Computed values

Formula & Space group & System & Method & Remark & Result \\
\hline
amorphous Ga-Zn oxide (Ga:Zn = 1:5) & - & Ga atom (bonded to 4 O; 3.24 Å from the defect) at an O vacancy (charge +2; the missing O was bonded to 4 Zn; nearest metals Zn at 2.1 Å, Zn at 2.4 Å, Zn at 2.6 Å, Zn at 3.0 Å and Ga at 3.2 Å) & LAK on r2SCAN geometries & such values missed their lab check; a learned potential made the glass; includes a lasting rearrangement of the glass & ⁷¹Ga quadrupolar coupling constant C_Q -19.2 MHz \\
the reaction SiH4* → SiH3* + H* on Co/Si-terminated CoSi(100) precovered with 1.9 (EtCp) per nm² & - & 1.56 nm² cell & r2SCAN+rVV10//rev-vdW-DF2 & the same calculation in rev-vdW-DF2 missed its lab check on clean surfaces' barriers; it may split as it lands; the saddle has no imaginary mode on a rigid slab; the saddle is mainly another motion than the bond's breaking; the slab's lower magnetic state isn't used & E$_{TS}$ − E$_{IS}$, with the adsorbed reactant as initial state 0.13 eV \\
Si(100)-(2×1) with two F atoms per dimer, one at each end & - & N atom (bonded to 2 C and Hf; N-C 1.45 Å, N-Hf 2.00 Å) of intact adsorbed HfCp(NMe2)3, surface coverage 0.85 nm⁻² & PBEsol ΔSCF on r2SCAN+rVV10 geometries & its lab check passed, but had no case like this; partly dissociated, with a bond stretched by over 18%; at best metastable, as a reacted form is lower & binding energy E$_b$ of the nitrogen 1s level with respect to the vacuum level of the surface without adsorbates (calibrated to one measured line) 404.13 eV \\
wurtzite gallium nitride & - & Sc at the Ga position next to the N self-interstitial, μ$_{tot}$(q = +1) = 2 μB, μ$_{tot}$(q = 0) = 1 μB & r2SCAN meta-GGA & such barriers missed their lab check, and real ones can be far lower & Marcus electron-capture barrier, q = +1 0.07 eV; Marcus hole-capture barrier, q = 0 0.00 eV \\
wurtzite aluminum nitride & - & Ge at the Al position next to Li at the Al position, charge 0, spin 1/2, about Cs symmetry, nucleus: Al with 4 N at 1.87 to 1.91 Å, 1.89 Å from the atom with the most spin, mean of 2 alike & PBEsol on HSE06 geometries & the isotropic part lacks core polarization & isotropic ²⁷Al HFCC -19.5 MHz; ²⁷Al anisotropic hyperfine constant b (A∥ = a + 2b) 0.69 MHz \\
germanium & No. 227 & ordered substitutional alloy with Sn occupying 1/16 of the Ge sites, neutral Ge$_{15}$Sn supercell, space group F$\bar{4}$3m, (111)[11$\bar{2}$] shear, all other stress components relaxed & r2SCAN meta-GGA & - & true shear stress τ at γ = 1.4% 0.58 GPa; true shear stress τ at γ = 3.5% 1.44 GPa; true shear stress τ at γ = 7% 2.70 GPa; true shear stress τ at γ = 10.5% 3.73 GPa; true shear stress τ at γ = 14% 4.51 GPa; true shear stress τ at γ = 17.5% 5.12 GPa \\
a-InGaZnO (In:Ga:Zn = 1:1:4) & - & O atom (bonded to 1 Ga and 3 Zn; 2.78 Å from the defect) at interstitial H (charge -1; as a hydroxyl; nearest metals Zn at 2.5 Å, Zn at 2.7 Å, Zn at 2.8 Å, Zn at 2.8 Å and Ga at 3.0 Å) & HSE06 on r2SCAN geometries & such values missed their lab check; a learned potential made the glass; metals trap two of the electrons, and in HSE06 such forms are almost never as stable as charge +1 & C_Q (e²qQ/h) of ¹⁷O 3.55 MHz \\
2H-molybdenum disulfide & - & Cl at the S position next to N at the S position, 2H polytype, at the measured lattice, charge 0, atom: Cl with 3 Mo at 2.52 Å, 1 N at 2.75 Å and 6 S at 3.18 to 3.19 Å, part of the defect & r2SCAN ΔSCF & such values missed their lab check, which had only other elements & Cl 2p core-level binding energy shift relative to substitutional Cl on the S site in charge state +1 -0.92 eV; initial-state contribution to the Cl 2p core-level shift relative to substitutional Cl on the S site in charge state +1 -0.87 eV; final-state contribution to the Cl 2p core-level shift relative to Cl on the S site in charge state +1 -0.05 eV \\
a-InGaZnO (In:Ga:Zn = 5:1:3) & - & Zn atom (bonded to 5 O; 3.33 Å from the defect) at an O vacancy holding one H (charge +1; as H on metal; the missing O was bonded to 2 In and 2 Zn; nearest metals Zn at 1.8 Å, In at 2.2 Å, In at 2.2 Å, Zn at 2.9 Å and Zn at 3.5 Å) & HSE06 on r2SCAN geometries & such values missed their lab check; a learned potential made the glass; the sign means little, as η is near 1 & ⁶⁷Zn quadrupole coupling C_Q (eQV_zz/h) 10.7 MHz \\
the reaction CH3CH2I* → C2H5* + I* on Ru(0001) precovered with 1.9 (Cp) per nm² & - & 1.59 nm² cell & r2SCAN+rVV10//rev-vdW-DF2 & the same calculation in rev-vdW-DF2 missed its lab check on clean surfaces' barriers; any barrier to entering the layer is left out; further bonds break past the saddle & transition-state energy relative to the gas-phase reactant -1.33 eV \\
a-InGaZnO (In:Ga:Zn = 3:2:1) & - & In atom (bonded to 6 O at 2.09 to 2.36 Å) (the higher in coupling of 2 such), pristine, quenched model 5 & LAK on r2SCAN geometries & such values missed their lab check, which had only other elements; a learned potential made the glass & ¹¹⁵In nuclear quadrupole coupling constant (C_Q) -209 MHz \\
m-hafnium oxide & - & Ca at the Hf position next to an interstitial H atom, charge 0, spin 1/2, about C1 symmetry, nucleus: Ca with 1 H at 2.18 Å and 7 O at 2.21 to 2.48 Å, part of the defect, 2.48 Å from the atom with the most spin & HSE06 hybrid DFT & this charge is never the stable one; the isotropic part lacks core polarization & ⁴³Ca hyperfine tensor eigenvalue of smallest absolute value 0.94 MHz; ⁴³Ca hyperfine tensor eigenvalue of intermediate absolute value 0.97 MHz; ⁴³Ca hyperfine tensor eigenvalue of largest absolute value -2.76 MHz \\